{"formula": "Sc3Co2Al4", "sg": "P-6", "case": "Ga at the Al position (8-fold site), 1 out of 12", "xc": "r²SCAN", "near-Fermi-level density of states (DOS, window half-width ≈ 0.4 eV) [states/eV per atom]": 0.478, "electron spin polarization in an energy window around E_F [%]": -6.27, "total spin magnetic moment of the cell [Bohr magnetons]": 1.579, "largest single-site spin moment (m_max) [Bohr magnetons]": 0.751}
{"formula": "BeSnPAs", "sg": "I2_12_12_1", "case": "Nb at the Sn position, 1 out of 8", "xc": "r²SCAN", "substitution energy E_sub [eV]": 0.87}
{"formula": "Rh4Ni", "sg": "I4/mmm", "case": "neutral C interstitial, cell size N_atoms = 25", "xc": "r2SCAN+rVV10", "near-Fermi-level density of states (DOS, window half-width ≈ 0.4 eV) [states/eV per atom]": 1.292}
{"formula": "SrCuGaN(100)", "sg": "P4/nmm", "case": "7.5 Å thick film", "xc": "HSE", "remark": "doubtful: it includes the strain energy of another functional's geometry", "specific surface energy [J/m²]": 0.91}
{"formula": "Ni2AgAl3(11-20)", "sg": "P3m1", "case": "6.9 Å thick film", "xc": "GGA-PBEsol", "remark": "doubtful", "near-Fermi-level density of states (DOS, window half-width ≈ 0.2 eV) [states/eV per atom]": 0.522}
{"formula": "Sc3MnC3(001)", "sg": "Cmcm", "case": "4.7 Å thick film", "xc": "r²SCAN", "nearest-neighbor distance averaged over all atoms [Å]": 1.980, "height difference between the highest and lowest nuclei in the film [Å]": 2.450, "shortest interatomic distance d_min [Å]": 1.769}
{"formula": "NbMo2SiC4", "sg": "P3m1", "case": "As at the C position (next to 3 Nb and 1 Si), 1 out of 16", "xc": "OFR2", "remark": "doubtful: it includes the strain energy of another functional's geometry", "substitution energy E_sub [eV]": 0.88}
{"formula": "La4AuBr5(010)", "sg": "C2/m", "case": "6.1 Å thick film", "xc": "PET-OMat-S (machine-learned potential)", "specific surface energy [J/m²]": 0.42}
{"formula": "Ba3WO6", "sg": "P2_1/c", "case": "N at the O position (site 1 of 3), 8.33% N doping", "xc": "PBEsol+SOC", "total spin magnetic moment of the cell [Bohr magnetons]": 1, "largest single-site spin moment (m_max) [Bohr magnetons]": 0.509, "largest magnitude of the atomic orbital moment μ_L [Bohr magnetons]": 0.002}
{"formula": "Ge4SSe3", "sg": "Pc", "xc": "r2SCAN+rVV10", "cell length a [Å]": 5.877, "cell length b [Å]": 10.91, "lattice parameter c [Å]": 5.874}
{"formula": "Co2WGe2", "sg": "Fmmm", "xc": "SevenNet-l3i5 (machine-learned potential)", "elastic tensor component C11 [GPa]": 164.2, "elastic tensor component C12 [GPa]": 356.1, "elastic tensor component C13 [GPa]": 182.0, "elastic tensor component C33 [GPa]": 281.4, "elastic tensor component C44 [GPa]": 5.19}
{"formula": "Mg2Sc2Au3Zn", "sg": "P-4m2", "case": "Pb substituting for Mg, 1 in 8", "xc": "HSE", "near-Fermi-level density of states (DOS, window half-width ≈ 0.4 eV) [states/eV per atom]": 0.385}
{"formula": "InAl2NP2", "sg": "I-4m2", "case": "neutral N vacancy, cell size N_atoms = 30", "xc": "HLE17", "total spin magnetic moment of the cell [Bohr magnetons]": 0.996, "largest single-site spin moment (m_max) [Bohr magnetons]": 0.048}
{"formula": "In2GaAs3", "sg": "P2_1", "case": "neutral As self-interstitial, cell size N_atoms = 24", "xc": "r²SCAN", "total spin magnetic moment of the cell [Bohr magnetons]": 0.925, "largest single-site spin moment (m_max) [Bohr magnetons]": 0.176}
{"formula": "La4RuAu(110)", "sg": "C2/c", "case": "13.9 Å thick film", "xc": "r²SCAN", "specific surface energy [J/m²]": 0.68}
{"formula": "Hg3Se2Te", "sg": "Pmm2", "case": "neutral Se vacancy (site 2 of 3), 24-site supercell, all Δμ = 0 relative to the elemental phases", "xc": "r²SCAN", "energy of formation [eV]": 1.35}
{"formula": "Pd2CuAl3(110)", "sg": "P4/mmm", "case": "8.6 Å thick film", "xc": "GGA-PBEsol", "near-Fermi-level density of states (DOS, window half-width ≈ 0.2 eV) [states/eV per atom]": 0.320}
{"formula": "Ta5Al3", "sg": "Cmmm", "case": "In at the Al position (next to 4 Al and 8 Ta), 1 out of 12", "xc": "GGA-PBEsol", "substitution energy E_sub [eV]": 0.85}
{"formula": "Ba4Sr4Ca5(100)", "sg": "I4/m", "case": "7.4 Å thick film", "xc": "vdW-DF2", "remark": "doubtful: it includes the strain energy of another functional's geometry", "specific surface energy [J/m²]": 0.33}
{"formula": "Fe3CoPt4(110)", "sg": "P4/mmm", "case": "3.8 Å thick film", "xc": "r²SCAN", "nearest-neighbor distance averaged over all atoms [Å]": 2.603, "height difference between the highest and lowest nuclei in the film [Å]": 1.965, "shortest interatomic distance d_min [Å]": 2.543}
{"formula": "Fe2Pd8Al", "sg": "C2/m", "case": "(100) surface, 19.8 Å film", "xc": "GAM", "total magnetic moment per atom [μ_B/atom]": 0.75}
{"formula": "Co4NiCu", "sg": "P-6", "case": "Pd at the Cu position, 1 out of 6", "xc": "vdW-DF2", "remark": "doubtful", "total spin magnetic moment of the cell [Bohr magnetons]": 42.18}
{"formula": "Hf3ZrS5Te3", "sg": "Pm", "case": "neutral S vacancy (site 3 of 5), cell size N_atoms = 24", "xc": "HISS", "calculated E_gap (HOMO-LUMO) [eV]": 0.000, "total spin magnetic moment of the cell [Bohr magnetons]": 2, "largest single-site spin moment (m_max) [Bohr magnetons]": 0.269}
{"formula": "Fe5Rh", "sg": "C2/m", "xc": "GGA-PBEsol", "total magnetic moment per atom [μ_B/atom]": 2.21}
{"formula": "Ra2SrPo3(10-10)", "sg": "P-3m1", "case": "4.4 Å thick film", "xc": "HISS", "E_vac − E_CBM [eV]": 4.04}
{"formula": "RhTe6I3", "sg": "R-3c", "case": "Ni at the Rh position, 1 out of 4", "xc": "SCAN+rVV10", "remark": "doubtful: it includes the strain energy of another functional's geometry", "substitution energy E_sub [eV]": 1.56}
{"formula": "Fe2O3", "sg": "R-3c", "case": "Br at the O position, 1 out of 24", "xc": "SOGGA", "near-Fermi-level density of states (DOS, window half-width ≈ 0.4 eV) [states/eV per atom]": 0.940, "electron spin polarization in an energy window around E_F [%]": -38.47, "largest single-site spin moment (m_max) [Bohr magnetons]": 3.577}
{"formula": "CaPt4Ag", "sg": "F-43m", "case": "neutral Ag antisite on the Pt site, cell size N_atoms = 24", "xc": "BLYP", "near-Fermi-level density of states (DOS, window half-width ≈ 0.4 eV) [states/eV per atom]": 0.552}
{"formula": "Si3CGe2", "sg": "C222_1", "xc": "r²SCAN", "cell length a [Å]": 5.184, "cell length b [Å]": 15.17, "lattice parameter c [Å]": 5.122}
{"formula": "La6GaSb2", "sg": "P-62m", "case": "(10-10) surface, 7.4 Å film", "xc": "r²SCAN", "nearest-neighbor distance averaged over all atoms [Å]": 3.151, "height difference between the highest and lowest nuclei in the film [Å]": 5.991, "shortest interatomic distance d_min [Å]": 3.077}
{"formula": "Pt2Pd4In(100)", "sg": "C2/m", "case": "8.6 Å thick film", "xc": "mBEEF", "near-Fermi-level density of states (DOS, window half-width ≈ 0.2 eV) [states/eV per atom]": 1.126}
{"formula": "Sr2Pd3InSn4", "sg": "P-4m2", "case": "neutral Sn self-interstitial, 30-site supercell, all Δμ = 0 relative to the elemental phases", "xc": "SevenNet-l3i5 (machine-learned potential)", "energy of formation [eV]": 0.69}